Computed values

carborundum (SiC) in F-43m, No. 216, V substituting for Si at the C core of a 30° Shockley partial, Burgers vector 1/6⟨112⟩, line along ⟨110⟩, glide plane (111), core structure: glide set, with its core atoms paired along the line, one defect per 12.3 Å of line by DFT-r2SCAN (remark: not checked against measurements) → (+1/0) transition level above the bulk valence band maximum for the defect at the dislocation core 0.72 eV, charge transition level ε(+1/0) in the bulk, relative to the VBM 1.07 eV